DFT results

| formula | symmetry | system | functional | remark | result |
|---|---|---|---|---|---|
| Ta3NbN4O4 | Cm | Ti substituting for Ta (site 1 of 3), 1 in 12 | r²SCAN+rVV10 | - | calculated max. energy gap near E$_F$ 2.118 eV; calculated HOMO-LUMO energy gap ΔE$_{HL}$ 0.000 eV |
| CoNiSi$_2$ | Pmn2$_1$ | (010) face, 10.3 Å film | PBEsol | - | density of states N(E) averaged over approximately E$_F$ ± 0.2 eV 0.686 states/eV per atom |
| ordered BiSbSe$_{0.5}$Te$_{2.5}$ | - | Te$_{Bi}^{0}$ (next to 1 Se and 5 Te) in a sheet, 20-atom cell | HSE06 | doubtful | M$_{tot}$ per cell 0.500 μ_B; largest local spin magnetic moment μ$_{spin}$ 0.147 μ_B |
| VNbO$_4$ | P$\bar{4}$2$_1$m | - | RPBE | - | density of states N(E) averaged over approximately E$_F$ ± 0.4 eV 0.360 states/eV per atom; spin polarization near the Fermi level 93.56 %; largest local spin magnetic moment μ$_{spin}$ 1.701 μ_B |
| Pb$_3$Sn$_2$S$_5$ | C2/m | S$_{i}^{0}$, 30-atom cell, from the pure elements | PET-OMAD-S (machine-learned potential) | doubtful | defect formation energy 1.27 eV |
| ordered BiSbS$_{1.5}$Te$_{1.5}$ | Cm | - | PBEsol | - | smallest interatomic separation 2.598 Å |
| NaInSeTe | C2/m | - | PBEsol | - | calculated band gap E$_g$ 1.16 eV |
| ordered In$_{0.5}$Ga$_{0.5}$As | Cm | (010) face, 4.2 Å film | PBE | - | E$_{vac}$ − E$_{VBM}$ 5.17 eV |
| Ga$_2$AlAs$_3$ | I$\bar{4}$m2 | (100) face, 10.2 Å film | HSEsol | - | calculated minimum direct band gap 1.861 eV |
| half-Heusler LiInSn | F-43m | (110) surface, 9.4 Å film | PBEsol | - | vacuum work function 3.74 eV |
| TaS2 | R-3m | sheet, 2 layers | PBE+D3(BJ) | - | cleavage energy E$_{cl}$ 0.62 J/m2 |
| Sc4GaAlN6 | C2/m | - | MACE-MPA-0+D3(BJ) (machine-learned potential) | - | atomic volume 10.4 Å³/atom |
| GaAlNP | P3m1 | - | PET-OMat-S+D3(BJ) (machine-learned potential) | - | single-crystal elastic constant C44 43.93 GPa; isotropic Poisson ratio (VRH) 0.287; theoretical Vickers hardness (H$_v$, empirical model) 8.081 GPa; longitudinal sound speed in the polycrystalline material 6.872 km s⁻¹; isotropic aggregate V$_S$ 3.753 km s⁻¹; Θ$_D$ (elastic) 500.0 K |
| ordered Ta$_{0.25}$Nb$_{0.75}$N | Imm2 | (100) face, 5.9 Å film | r2SCAN | doubtful: it includes the strain energy of another functional's geometry | specific surface energy 3.21 J/m2 |
| ordered Hf$_{0.5}$Zr$_{0.5}$O$_2$ | Cmmm | Va$_{O}^{0}$ (next to 2 Hf and 1 Zr), 24-atom cell, from the pure elements | PBEsol | doubtful: it includes the strain energy of another functional's geometry | defect formation energy 7.13 eV |
| Mo$_3$Al | Immm | (010) face, 4.4 Å film | r²SCAN+rVV10 | doubtful: it includes the strain energy of another functional's geometry | specific surface energy 2.79 J/m2 |